First-principles data

HSE06 run on zinc-blende aluminium phosphide (F4̄3m, cubic), N at the P position, neutral finished: d_N–Al (4 nearest Al) = 2.02 Å, N–Al stretching force constant for the 4 nearest Al neighbors = 3.4 eV/Å²